Calculated properties

- single palladium adatom on suspended monolayer TiS₂ (1T polytype) without defects: r2SCAN+rVV10 (remark: not checked against measurements) activation energy for penetration of the sheet from the site where it lands 2.35 eV
- aqueous cleavage of the Ge-Ge bond of Ge(GeH3)(OH)2-GeH3 (a cluster model of germanium) by HF with acetic acid, explicit solvation by 3 extra waters, 1 molar etchant in preassociated form, associative channel: PBE0-D3(BJ)/SMD//B3LYP-D4 (remark: this method missed its lab check) relative free energy of the product complex (PC) at 25 °C, with the sum of the isolated reactants set to zero 1.4 kJ/mol